* Co₂MnHf in #123: r2SCAN+SOC m_orb(Hf) for M ∥ c -0.022 μB, m_orb(Mn) for M ∥ c 0.008 μB, hafnium orbital moment m_orb for S ∥ a -0.021 μB, manganese orbital moment m_orb for S ∥ a 0.012 μB
* trigonal Li₂CeN₂(0001)/rhombohedral CrGeTe₃(0001) interface: r2SCAN+rVV10 interface dipole barrier -2.25 eV